First-principles data

PdV3Ti2 [R-3m, no. 166]
functional: DFT-LDA
electronic density of states near the Fermi level (within about 0.2 eV): 0.855 states/eV per atom

HfSiCSn [P3m1, no. 156], constrained to the GeSiCSn lattice
functional: SCAN+rVV10
electronic density of states near the Fermi level (within about 0.2 eV): 0.151 states/eV per atom
average Fermi velocity: 6.023 10⁵ m/s

IrRh [P4/mmm]
functional: vdW-DF
electronic density of states near the Fermi level (within about 0.2 eV): 1.269 states/eV per atom
average Fermi velocity: 5.384 10⁵ m/s
Drude ħω_p (rms average over x, y and z): 9.235 eV
in-plane Drude plasma frequency: 9.339 eV
Drude plasma energy ħω_p along the c axis: 9.024 eV
directionally averaged resistivity–mean free path product: 3.794 10⁻¹⁶ Ω m²

Sn5GeSi3C [Cm, no. 8], under biaxial strain of -4.5% in the (001) plane
functional: HSE12
electronic density of states near the Fermi level (within about 0.2 eV): 0.035 states/eV per atom
ΔE vs. the undeformed cell: 44.87 meV per atom
⟨σ∥⟩ (tension positive): -6.748 GPa

Co5Ta [Cmmm, no. 65], constrained to the TaRh5 lattice
functional: optB88-vdW
electronic density of states near the Fermi level (within about 0.2 eV): 1.339 states/eV per atom
degree of spin polarisation around EF: -64.55 %
maximum local spin moment: 1.541 μB

Ru3Ag2Co3 [P3m1, no. 156]
functional: HSE06 hybrid DFT
remark: not the ground state
electronic density of states near the Fermi level (within about 0.2 eV): 0.450 states/eV per atom
degree of spin polarisation around EF: -26.54 %
maximum local spin moment: 2.349 μB

In2GaNSb2 [P3m1], +1.5% biaxial strain in the (11-20) plane
functional: r²SCAN+SOC
electronic density of states near the Fermi level (within about 0.2 eV): 0.169 states/eV per atom
ΔE vs. the undeformed cell: 3.546 meV per atom
⟨σ∥⟩ (tension positive): 1.431 GPa

CoGeN2 [P63/mmc]
functional: DFT-LDA
electronic density of states near the Fermi level (within about 0.2 eV): 0.801 states/eV per atom

SrCoSi6 [P4/mmm]
functional: DFT-LDA
electronic density of states near the Fermi level (within about 0.2 eV): 0.280 states/eV per atom

SnCu2Au2Sb [I4mm, no. 107]
functional: DFT-LDA
electronic density of states near the Fermi level (within about 0.2 eV): 0.312 states/eV per atom

TiMo2S5Se [Cm, no. 8]
functional: r²SCAN+rVV10
electronic density of states near the Fermi level (within about 0.2 eV): 0.271 states/eV per atom

IrMoTa2 [P4/mmm, no. 123], constrained to the Ta2MoCo lattice
functional: vdW-DF-cx
electronic density of states near the Fermi level (within about 0.2 eV): 0.603 states/eV per atom
average Fermi velocity: 4.915 10⁵ m/s

BiSc4Te4 [C2/m, no. 12]
functional: DFT-LDA
electronic density of states near the Fermi level (within about 0.2 eV): 0.386 states/eV per atom

VRu2Zn [P4/mmm], at 8 GPa
functional: PBEsol+SOC
electronic density of states near the Fermi level (within about 0.2 eV): 0.666 states/eV per atom
average Fermi velocity: 3.470 10⁵ m/s

IrLaGe [I41md, no. 109]
functional: DFT (PBEsol)
electronic density of states near the Fermi level (within about 0.2 eV): 0.540 states/eV per atom
Drude ħω_p (rms average over x, y and z): 2.352 eV
in-plane Drude plasma frequency: 2.295 eV
Drude plasma energy ħω_p along the c axis: 2.461 eV
directionally averaged resistivity–mean free path product: 30.39 10⁻¹⁶ Ω m²
ab-plane ρ × λ: 27.80 10⁻¹⁶ Ω m²

SnFeF6 [R-3, no. 148]
functional: MS0
electronic density of states near the Fermi level (within about 0.2 eV): 0.638 states/eV per atom
degree of spin polarisation around EF: -99.89 %
maximum local spin moment: 3.745 μB